Compound	Space group	System	Method	Average distance from each atom to its closest neighbor [Å]	Shortest Sb–neighbor distance in the first coordination shell [Å]	First-shell Sb bond distance (max.) [Å]
BaSbAs2	C2/m	+4.5% shear strain between [010] and [100]	r²SCAN	2.712	2.630	2.851